Computed values

r²SCAN predicts that the (Ge_Si + Clᵢ) complex in silicon (net spin 0 μB at charge +1 and 1 μB at charge 0) (remark: the pair isn't bound at some charges; depends on the cell's size; this method missed its lab check) has a (+1/0) thermodynamic transition level above the valence band edge of 0.74 eV and a donor ionization energy (+1/0) of 0.03 eV.
rev-vdW-DF2 gives Co_Mo with an adjacent Se vacancy in freestanding single-layer 2H-MoSe₂ (remark: such values missed their lab check) a (+1/0) thermodynamic transition level above the valence band edge of 0.24 eV, a donor ionization energy (+1/0) of 1.26 eV, a charge-state transition energy E(+1/0) on the absolute vacuum scale of -5.30 eV, an acceptor ionization energy (0/-1) of 1.29 eV, a (0/-1) thermodynamic transition level below the conduction band edge of 0.21 eV and a charge-state transition energy E(0/-1) on the absolute vacuum scale of -4.25 eV.
DD-RSH-CAM gives the point defect Cr_Bi in paraguanajuatite (bismuth(III) selenide) (remark: spin-orbit coupling matters here, and is left out; less sure for a partly filled d or f shell; this method missed its lab check) an acceptor ionization energy (0/-1) of 0.49 eV and a (0/-1) thermodynamic transition level below the conduction band edge of 0.26 eV.
DD-r²SCAN gives the (Si_Hf + W_Hf) complex in HZO (No. 7) (an ordered alloy, in its lowest form at each charge) (remark: not checked against measurements) a (+1/0) thermodynamic transition level above the valence band edge of 4.17 eV, a pressure dependence of the (+1/0) level above EV, d(ET − EV)/dP of 16 meV/GPa and a rate of change with pressure of EC − ET for the (+1/0) level of -2 meV/GPa.
DD-r²SCAN gives the (Ga_Sn + Ta_Sn) complex in cassiterite (stannic oxide) (in its lowest form at each charge) (remark: not checked against measurements) a (+1/0) thermodynamic transition level above the valence band edge of 0.97 eV, a pressure dependence of the (+1/0) level above EV, d(ET − EV)/dP of -8 meV/GPa and a rate of change with pressure of EC − ET for the (+1/0) level of 62 meV/GPa.
HSE predicts that free-standing puckered GeSe ML with C at one Se site (remark: a charge is only barely stable; such values missed their lab check) has a (-1/-2) thermodynamic transition level above the valence band edge of 1.81 eV, a (-1/-2) thermodynamic transition level below the conduction band edge of 0.10 eV and a charge-state transition energy E(-1/-2) on the absolute vacuum scale of -3.30 eV.
r²SCAN with HSE06 band edges gives the point defect Pt_Y in trigonal yttrium oxyfluoride (remark: spin-orbit coupling matters here, and is left out; less sure for a partly filled d or f shell; the host's gap may be too narrow) a (+2/+1) thermodynamic transition level above the valence band edge of 1.41 eV, a (+2/+1) thermodynamic transition level below the conduction band edge of 5.23 eV, a (+1/0) thermodynamic transition level above the valence band edge of 1.69 eV, a donor ionization energy (+1/0) of 4.95 eV, an acceptor ionization energy (0/-1) of 2.07 eV and a (0/-1) thermodynamic transition level below the conduction band edge of 4.57 eV.
r²SCAN predicts that Mg on Al's site next to Mg on Al's site in wurtzite AlN (P63mc) (in its lowest form at each charge) (remark: not checked against measurements) has an acceptor ionization energy (0/-1) of 0.24 eV, a pressure dependence of the (0/-1) level above EV, d(ET − EV)/dP of 0 meV/GPa and a rate of change with pressure of EC − ET for the (0/-1) level of 42 meV/GPa.